Simulation summary

compound  theory  remark  Γ_hop per path for step descent at 25 °C [s⁻¹]  Γ_hop per path for step descent at 100 °C [s⁻¹]  Γ_hop per path for step descent at 250 °C [s⁻¹]  Γ_hop per path for step descent at 400 °C [s⁻¹]
isolated Al adatom at the B-type step (triangular microfacet) on Cu(111)  transition-state theory on PBEsol with r²SCAN+rVV10's prefactor  the same calculation in r2SCAN+rVV10 missed its lab check on barriers; the adatom is metastable, as it's lower once it enters or rearranges the surface  7500  410000  4e+07  5.1e+08
isolated Ru adatom at the A-type step (square microfacet) of Ru(0001), with every third edge site occupied by In  transition-state theory on PBEsol  the same calculation in r2SCAN+rVV10 missed its lab check on barriers; the adatom is metastable, as it's lower once it enters or rearranges the surface; the added element's arrangement is assumed  1.1e-06  0.0060  110  25000
a single Mo adatom at a close-packed step, with Cu in every second site of its edge, of Mo(110)  transition-state theory on RPBE with r²SCAN+rVV10's prefactor  the same calculation in r2SCAN+rVV10 missed its lab check on barriers; the adatom is metastable, as it's lower once it enters or rearranges the surface; the added element's arrangement is assumed  9.2e-18  8.3e-12  5.1e-05  0.30
single Ru adatom at an A step (with a square microfacet) of Rh(111)  transition-state theory on PBEsol  the same calculation in r2SCAN+rVV10 missed its lab check on barriers; functionals disagree on its spin  0.015  12  23000  1.6e+06
a single Ru adatom at a B step (with a triangular microfacet) of Pt(111)  transition-state theory on RPBE with PBEsol's prefactor  the same calculation in r2SCAN+rVV10 missed its lab check on barriers  1100  85000  1.3e+07  2e+08
a single Ir adatom at an A step (with a square microfacet), with Al in every second site of its edge, of Ir(111)  transition-state theory on r²SCAN+rVV10  this method missed its lab check on barriers; the adatom is metastable, as it's lower once it enters or rearranges the surface; the added element's arrangement is assumed  3.1e-06  0.013  180  34000
a single Cu adatom at a close-packed step of Ta(110)  transition-state theory on r²SCAN+rVV10 with PBEsol's prefactor  this method missed its lab check on barriers; the program warned about an electronic state; the slab's magnetism may be an artefact  2.4  570  290000  9.4e+06